formula  symmetry  theory  remark  result  experimental value
TiHf3C3N  R3m  MACE-MPA-0 (machine-learned potential)  -  Hill-averaged shear modulus GH 188.4 GPa; Young's modulus (Voigt–Reuss–Hill average) 458.7 GPa; single-crystal elastic constant C11 535.0 GPa; single-crystal elastic constant C12 147.5 GPa; single-crystal elastic constant C13 139.5 GPa; single-crystal elastic constant C33 510.5 GPa  -
TiHf2NbSi4  Pmmm  PET-OMat-S (machine-learned potential)  -  Hill-averaged shear modulus GH 46.66 GPa; Young's modulus (Voigt–Reuss–Hill average) 125.3 GPa; ν_VRH 0.342; longitudinal acoustic velocity (polycrystalline average) 5.045 km/s; shear sound speed (polycrystalline) 2.470 km/s; Debye temperature derived from elastic moduli 324.1 K  -
Sn  Pm-3m  DFT-PBEsol  -  Hill-averaged shear modulus GH 13.45 GPa; Young's modulus (Voigt–Reuss–Hill average) 37.30 GPa; single-crystal elastic constant C11 128.0 GPa; single-crystal elastic constant C12 17.99 GPa; single-crystal elastic constant C44 2.20 GPa; ν_VRH 0.386  Sn (I41/amd): shear modulus 18.4 GPa (cast), Young's modulus 55 GPa (polycrystal, rolled), Poisson's ratio 0.33 (293 K, annealed)
HgIn2As2Br2  C2  MACE-MPA-0 (machine-learned potential)  doubtful: it relaxed to a cell whose proportions differ from the given one's by over 8%  Hill-averaged shear modulus GH 5.48 GPa; Young's modulus (Voigt–Reuss–Hill average) 14.30 GPa; ν_VRH 0.305; longitudinal acoustic velocity (polycrystalline average) 1.957 km/s; shear sound speed (polycrystalline) 1.037 km/s; Debye temperature derived from elastic moduli 106.1 K  -
Ag12Sn3Sb  Pmm2  PET-OMat-S (machine-learned potential)  -  Hill-averaged shear modulus GH 16.69 GPa; Young's modulus (Voigt–Reuss–Hill average) 46.57 GPa; ν_VRH 0.395; longitudinal acoustic velocity (polycrystalline average) 3.196 km/s; shear sound speed (polycrystalline) 1.332 km/s; Debye temperature derived from elastic moduli 166.5 K  -
LiAlPtSn  F-43m  MACE-MPA-0 (machine-learned potential)  -  Hill-averaged shear modulus GH 9.02 GPa; Young's modulus (Voigt–Reuss–Hill average) 26.16 GPa; single-crystal elastic constant C11 92.55 GPa; single-crystal elastic constant C12 84.85 GPa; single-crystal elastic constant C44 15.76 GPa; ν_VRH 0.450  -
ZrSi5N8  R-3m  MACE-MPA-0 (machine-learned potential)  -  Hill-averaged shear modulus GH 180.0 GPa; Young's modulus (Voigt–Reuss–Hill average) 435.7 GPa; single-crystal elastic constant C11 524.4 GPa; single-crystal elastic constant C12 141.5 GPa; single-crystal elastic constant C13 112.0 GPa; single-crystal elastic constant C33 480.3 GPa  -
MgCl2  Pnnm  DFT-PBEsol  -  Hill-averaged shear modulus GH 22.02 GPa; Young's modulus (Voigt–Reuss–Hill average) 55.02 GPa; ν_VRH 0.250; longitudinal acoustic velocity (polycrystalline average) 5.175 km/s; shear sound speed (polycrystalline) 2.989 km/s  -
Nb4Al3C6  P6_3/mmc  MACE-MPA-0 (machine-learned potential)  -  Hill-averaged shear modulus GH 128.2 GPa; Young's modulus (Voigt–Reuss–Hill average) 329.8 GPa; single-crystal elastic constant C11 454.6 GPa; single-crystal elastic constant C12 202.8 GPa; single-crystal elastic constant C13 173.1 GPa; single-crystal elastic constant C33 340.2 GPa  -
Sc2AlN3  Immm  DFT-PBEsol  -  Hill-averaged shear modulus GH 159.3 GPa; Young's modulus (Voigt–Reuss–Hill average) 385.7 GPa; ν_VRH 0.210; longitudinal acoustic velocity (polycrystalline average) 10.10 km/s; shear sound speed (polycrystalline) 6.114 km/s  -
Rb4HCl3  P4/mmm  PET-MAD-S 1.6 (machine-learned potential)  -  Hill-averaged shear modulus GH 9.21 GPa; Young's modulus (Voigt–Reuss–Hill average) 23.01 GPa; single-crystal elastic constant C11 26.98 GPa; single-crystal elastic constant C12 15.00 GPa; single-crystal elastic constant C13 4.09 GPa; single-crystal elastic constant C33 37.00 GPa  -
Sc2Se3  R-3m  PBE+D3(BJ)  -  Hill-averaged shear modulus GH 23.82 GPa; Young's modulus (Voigt–Reuss–Hill average) 59.43 GPa; single-crystal elastic constant C11 102.4 GPa; single-crystal elastic constant C12 25.25 GPa; single-crystal elastic constant C13 15.55 GPa  -
ordered Mg0.5Hg0.5O  P3m1  PET-OMat-S (machine-learned potential)  -  Hill-averaged shear modulus GH 30.46 GPa; Young's modulus (Voigt–Reuss–Hill average) 82.08 GPa; single-crystal elastic constant C11 118.3 GPa; single-crystal elastic constant C12 70.27 GPa; single-crystal elastic constant C13 59.05 GPa; single-crystal elastic constant C33 212.5 GPa  -
Ge5SiN8  I-4  PET-OMat-S (machine-learned potential)  -  Hill-averaged shear modulus GH 107.8 GPa; Young's modulus (Voigt–Reuss–Hill average) 272.5 GPa; single-crystal elastic constant C11 280.8 GPa; single-crystal elastic constant C12 150.6 GPa; single-crystal elastic constant C13 148.1 GPa; single-crystal elastic constant C33 280.7 GPa  -
CuFe2O4  Fd-3m  PET-OMat-S (machine-learned potential)  -  Hill-averaged shear modulus GH 57.11 GPa; Young's modulus (Voigt–Reuss–Hill average) 153.2 GPa; single-crystal elastic constant C11 211.7 GPa; single-crystal elastic constant C12 134.8 GPa; single-crystal elastic constant C44 74.45 GPa; ν_VRH 0.341  CuFe2O4 (phase not stated): Young's modulus 150 GPa (298 K, approximate)
TiSiC2  P-4m2  SevenNet-0 (machine-learned potential)  -  Hill-averaged shear modulus GH 61.45 GPa; Young's modulus (Voigt–Reuss–Hill average) 166.4 GPa; single-crystal elastic constant C11 320.4 GPa; single-crystal elastic constant C12 119.6 GPa; single-crystal elastic constant C13 160.2 GPa; single-crystal elastic constant C33 212.4 GPa  -
HfTa2NbC4  Cm  PET-MAD-S 1.6 (machine-learned potential)  -  Hill-averaged shear modulus GH 157.7 GPa; Young's modulus (Voigt–Reuss–Hill average) 391.1 GPa; ν_VRH 0.240; longitudinal acoustic velocity (polycrystalline average) 6.104 km/s; shear sound speed (polycrystalline) 3.568 km/s; Debye temperature derived from elastic moduli 523.1 K  -
cubic Cu2S  -  PET-OMat-S+D3(BJ) (machine-learned potential)  -  Hill-averaged shear modulus GH 26.83 GPa; Young's modulus (Voigt–Reuss–Hill average) 75.24 GPa; single-crystal elastic constant C11 153.0 GPa; single-crystal elastic constant C12 115.5 GPa; single-crystal elastic constant C44 34.12 GPa; ν_VRH 0.402  -
TiTa6  R-3  PET-OMat-S (machine-learned potential)  -  Hill-averaged shear modulus GH 32.56 GPa; Young's modulus (Voigt–Reuss–Hill average) 91.99 GPa; single-crystal elastic constant C11 221.9 GPa; single-crystal elastic constant C12 152.3 GPa; single-crystal elastic constant C13 150.4 GPa; single-crystal elastic constant C33 232.7 GPa  -
MoNbCrN3  Imm2  SevenNet-0 (machine-learned potential)  -  Hill-averaged shear modulus GH 52.31 GPa; Young's modulus (Voigt–Reuss–Hill average) 147.0 GPa; ν_VRH 0.405; longitudinal acoustic velocity (polycrystalline average) 6.558 km/s; shear sound speed (polycrystalline) 2.619 km/s; Debye temperature derived from elastic moduli 406.4 K  -
In4PbSi  R3m  MACE-MPA-0 (machine-learned potential)  -  Hill-averaged shear modulus GH 4.78 GPa; Young's modulus (Voigt–Reuss–Hill average) 13.64 GPa; single-crystal elastic constant C11 34.35 GPa; single-crystal elastic constant C12 28.17 GPa; single-crystal elastic constant C13 30.94 GPa; single-crystal elastic constant C33 35.89 GPa  -
SnGe4Si7  Cm  PET-MAD-S 1.6 (machine-learned potential)  -  Hill-averaged shear modulus GH 45.07 GPa; Young's modulus (Voigt–Reuss–Hill average) 112.9 GPa; ν_VRH 0.253; HV (empirical estimate) 6.806 GPa; longitudinal acoustic velocity (polycrystalline average) 5.986 km/s; shear sound speed (polycrystalline) 3.443 km/s  -
Al3P2As  Pmm2  PET-OMat-S+D3(BJ) (machine-learned potential)  -  Hill-averaged shear modulus GH 43.78 GPa; Young's modulus (Voigt–Reuss–Hill average) 111.7 GPa; maximum phonon frequency at Γ (simulation cell) 458.0 1/cm; configurational energy (Pmn21 ordering taken as zero) 0.386 meV per atom  -
Cu9In2Sn  P-3m1  PET-OMat-S (machine-learned potential)  -  Hill-averaged shear modulus GH 31.71 GPa; Young's modulus (Voigt–Reuss–Hill average) 86.62 GPa; single-crystal elastic constant C11 165.8 GPa; single-crystal elastic constant C12 85.09 GPa; single-crystal elastic constant C13 71.85 GPa; single-crystal elastic constant C33 178.4 GPa  -
Sr6GaN5  P63/mcm  MACE-MPA-0 (machine-learned potential)  -  Hill-averaged shear modulus GH 26.79 GPa; Young's modulus (Voigt–Reuss–Hill average) 69.99 GPa; single-crystal elastic constant C11 107.6 GPa; single-crystal elastic constant C12 46.39 GPa; single-crystal elastic constant C13 28.82 GPa; single-crystal elastic constant C33 118.7 GPa  -
ε-FeSi-type NiSi  -  MACE-MPA-0 (machine-learned potential)  -  Hill-averaged shear modulus GH 65.34 GPa; Young's modulus (Voigt–Reuss–Hill average) 175.7 GPa; single-crystal elastic constant C11 271.4 GPa; single-crystal elastic constant C12 146.9 GPa; single-crystal elastic constant C44 67.48 GPa; ν_VRH 0.345  NiSi (Pnma): Young's modulus 132 GPa (average for polycrystalline thin film)
Al3AsSb2  Imm2  PET-MAD-S 1.6 (machine-learned potential)  -  Hill-averaged shear modulus GH 31.65 GPa; Young's modulus (Voigt–Reuss–Hill average) 79.76 GPa; ν_VRH 0.260; HV (empirical estimate) 4.778 GPa; longitudinal acoustic velocity (polycrystalline average) 4.901 km/s; shear sound speed (polycrystalline) 2.791 km/s  -
ordered Cd0.5Zn0.5S  P3m1  PET-OMAD-S (machine-learned potential)  -  Hill-averaged shear modulus GH 23.88 GPa; Young's modulus (Voigt–Reuss–Hill average) 63.95 GPa; single-crystal elastic constant C11 95.50 GPa; single-crystal elastic constant C12 50.55 GPa; single-crystal elastic constant C13 45.61 GPa; single-crystal elastic constant C33 123.3 GPa  -
Ga3SbAs2  P3m1  DFT (r2SCAN)  -  Hill-averaged shear modulus GH 40.36 GPa; Young's modulus (Voigt–Reuss–Hill average) 100.2 GPa; single-crystal elastic constant C11 123.5 GPa; single-crystal elastic constant C12 39.31 GPa; single-crystal elastic constant C13 30.44 GPa; single-crystal elastic constant C33 135.2 GPa  -
HfZrNi2Al2  P-62m  PET-OMat-S (machine-learned potential)  -  Hill-averaged shear modulus GH 59.35 GPa; Young's modulus (Voigt–Reuss–Hill average) 155.0 GPa; single-crystal elastic constant C11 212.7 GPa; single-crystal elastic constant C12 73.18 GPa; single-crystal elastic constant C13 118.9 GPa; single-crystal elastic constant C33 153.1 GPa  -
Hf4NbN5  R-3m  MACE-MPA-0 (machine-learned potential)  -  Hill-averaged shear modulus GH 123.1 GPa; Young's modulus (Voigt–Reuss–Hill average) 322.2 GPa; single-crystal elastic constant C11 434.5 GPa; single-crystal elastic constant C12 189.8 GPa; single-crystal elastic constant C13 215.9 GPa; single-crystal elastic constant C33 409.6 GPa  -
GaAlPBi  Pmm2  PET-MAD-S 1.6 (machine-learned potential)  -  Hill-averaged shear modulus GH 31.27 GPa; Young's modulus (Voigt–Reuss–Hill average) 79.35 GPa; ν_VRH 0.269; longitudinal acoustic velocity (polycrystalline average) 4.270 km/s; shear sound speed (polycrystalline) 2.400 km/s; Debye temperature derived from elastic moduli 269.3 K  -